At the r2SCAN ΔSCF on r2SCAN+rVV10 geometries level, a surface Zr atom (bonded to 6 O, and to N of the adsorbate; 1.5 Å below the adsorbate-free surface's top heavy atom; one of 2 alike) beside the adsorbed product of the step O-H* + Hf(NEtMe)4 → O-Hf(NEtMe)3* + HNEtMe on hydroxylated m-ZrO2(-111) at a bridging OH coverage of 4.5 nm⁻² (coverage 0.75 × 10¹⁴ cm⁻²) (remark: its lab check passed, but had no case like this; the product may have lower forms; less sure for a transition metal in a compound) shows a Zr 3d5/2 core-level shift with respect to the substrate line of -0.04 eV, a Zr 3d5/2 XPS shift due to initial-state effects, measured from the substrate's own peak of -0.01 eV and a final-state contribution to the Zr 3d5/2 core-level shift relative to the substrate peak of -0.03 eV.